Formula & Space group & Case & Theory & Remark & Result \\
\hline
adsorbed layer of N atoms on Rh(100) & - & 1.16 nm² cell & rev-vdW-DF2 & the surface itself rearranges & work function (13.8 per nm²) 6.15 eV; mean Bader charge per adsorbate (13.8 per nm²) -0.71 e \\
Cl adsorbed on clean Ir(100), coverage 20.4 nm⁻² & - & 1.18 nm² cell & r²SCAN+rVV10 & a rebuilt layer, which a real surface needn't reach; r2SCAN+rVV10's magnetism here may be an artefact; this method missed its lab check on level shifts & work function 7.36 eV; change in work function from the unmodified surface 1.63 eV \\
F adsorbed on clean Ag(100), coverage 12.0 nm⁻² & - & 1.33 nm² cell & RPBE//r²SCAN+rVV10 & a rebuilt layer, which a real surface needn't reach; r2SCAN+rVV10 missed its lab check on level shifts & work function 5.58 eV; change in work function from the unmodified surface 1.54 eV \\
ZrN(100) slab, initially bare, with O surface coverage of 9.5 atoms per square nanometre & - & 0.84 nm² cell & r²SCAN+rVV10 & a rebuilt layer, which a real surface needn't reach; the slab may be too thin & work function 4.81 eV; change in work function from the unmodified surface 2.52 eV \\
MoSi₂ & #139 & substrate-free layer, 1.19 nm thick, parallel to the (101) plane, 12 atomic layers, both faces Si-terminated and cut 0.99 Å above the next Mo layer, with 7.4 N atoms/nm² adsorbed in an ordered layer on the top face & RPBE on rescaled r²SCAN geometries & this method missed its lab check on elements' work functions; partly reconstructed from the ideal cut & work function (mean of the top and bottom faces) 4.82 eV \\
F adsorbed on clean Pd(111), coverage 1.3 nm⁻² & - & 0.79 nm² cell & r²SCAN+rVV10 & its electronic state is in doubt; r2SCAN+rVV10's magnetism here may be an artefact; this method missed its lab check on level shifts & work function 5.57 eV; change in work function from the unmodified surface 0.32 eV \\
otherwise bare NiSi(010) slab (Pnma, with b the smallest lattice parameter) carrying 3.5 O adatoms per nm² & - & 1.13 nm² cell & RPBE//r²SCAN+rVV10 & a rebuilt layer, which a real surface needn't reach; the starting surface has a lower form & work function 4.92 eV; change in work function from the unmodified surface 0.38 eV \\
Os₂Al₃ & #139 & substrate-free layer, 2.2 nm thick, parallel to the (110) plane, 10 atomic layers & RPBE on rescaled r²SCAN geometries & this method missed its lab check on elements' work functions & work function 4.69 eV \\
TiN(100) slab, initially bare, with S surface coverage of 16.8 atoms per square nanometre & - & 0.71 nm² cell & r²SCAN+rVV10 & a rebuilt layer, which a real surface needn't reach; the slab may be too thin & work function 4.91 eV; change in work function from the unmodified surface 2.11 eV \\
NH adlayer on the Al/Cu-terminated (101) surface of θ-CuAl₂ & - & 1.41 nm² cell & rev-vdW-DF2 & the surface itself rearranges & work function (10.7 per nm²) 2.93 eV; mean Bader charge per adsorbate (10.7 per nm²) -1.53 e; work function (12.8 per nm²) 2.90 eV; mean Bader charge per adsorbate (12.8 per nm²) -1.53 e \\
MoP & #187 & substrate-free layer, 1.13 nm thick, parallel to the (11-20) plane, 7 atomic layers, with 5.6 N atoms/nm² adsorbed in an ordered layer on the top face & RPBE on rescaled r²SCAN geometries & this method missed its lab check on elements' work functions & work function (mean of the top and bottom faces) 4.72 eV \\
initially bare Si-Co-Si-trilayer-terminated CoSi₂(111) after adsorption of 0.9 N per nm² & - & 1.10 nm² cell & r²SCAN+rVV10 & a rebuilt layer, which a real surface needn't reach; r2SCAN+rVV10's magnetism here may be an artefact & work function 5.04 eV; change in work function from the unmodified surface -0.29 eV \\
Re & P63/mmc & free-standing 3.11 nm thick (10-10) film, 26 atomic layers, both faces Re-terminated and cut 0.80 Å above the next layer & PBEsol on rescaled r²SCAN geometries & this method missed its lab check on elements' work functions & work function 4.80 eV \\
OsSi & #221 & free-standing wire, 0.87 nm across and running along [111],, 24 atoms per repeat, as Os12Si12 & DFT-r2SCAN & this method missed its lab check on elements' work functions & work function 4.94 eV \\
Pd2Al3 & P-3m1 & free-standing 1.48 nm thick (11-20) film, 7 atomic layers & PBEsol on rescaled r²SCAN geometries & this method missed its lab check on elements' work functions & work function 4.77 eV \\